When Co replacing As in famatinite-type AsCu3Se4 (1 in 4) is calculated with PBEsol+DMFT, the largest screened d-shell local moment in the paramagnetic phase is 1.135 μ_B and the largest unscreened (instantaneous) d-shell local moment is 1.828 μ_B.

We ran r²SCAN on a neutral Co antisite on the Ti site (site 1 of 2) in AlCo2GaIr2Ti2 [P-4m2, tetragonal] (32-atom cell) and found that its average DOS within approximately ±0.4 eV of the Fermi level is 0.316 states/eV per atom, its spin polarization ratio near the Fermi energy is 64.67 %, its total magnetic moment per cell is 11 μ_B and its maximum atom-resolved spin moment is 2.050 μ_B.

When CdZn4S3Te2 [Imm2] is calculated with PET-OMAD-S+D3(BJ) (machine-learned potential), the volume per atom is 22.8 Å^3/atom.

We ran LDA on AgMg7Si4 [Cm, monoclinic] (middle pair) and found that its average DOS within approximately ±0.4 eV of the Fermi level is 0.284 states/eV per atom.